* titanium monosilicide (TiSi) (space group No. 65), (010) surface plane, 6.2 Å film: DFT-LDA work function 3.83 eV
* Sn2Cu2AgAuPd2 (space group No. 6): revPBE+SOC density of states within about 0.4 eV of the Fermi level 0.369 states/eV per atom
* AlGaPSb (space group No. 25): PBE0@PBE calculated widest gap near the Fermi level 1.437 eV, calculated gap between filled and empty levels 1.437 eV
* GeSi4 (space group No. 8): r²SCAN calculated widest gap near the Fermi level 0.869 eV, calculated gap between filled and empty levels 0.869 eV; vs lab value: Si0.8Ge0.2 (alloy, amorphous): optical gap 1.62 eV (film, hydrogenated (a-Si1-xGex:H), glow discharge)
* Sn3Si (space group Fmm2): MACE-MPA-0 (machine-learned potential) formation energy 0.18 eV/atom
* (110) Cu2CoTi surface (space group No. 47), 8.7 Å film: GGA-PBE work function 4.45 eV
* Al2Zn (space group No. 164): PW91 density of states within about 0.2 eV of the Fermi level 0.337 states/eV per atom, mean Fermi velocity 13.20 10⁵ m/s
* Ge3SiO8 (space group No. 5), neutral interstitial Ge, 24-atom cell, from the pure elements: GGA-PBEsol (remark: doubtful: it includes the strain energy of another functional's geometry) formation energy 1.67 eV